Simulation summary

When Cd3Se4Zn (P-43m) is calculated with DFT (LDA), the mixing enthalpy with respect to F-43m ZnSe and F-43m CdSe is 8.002 meV per atom.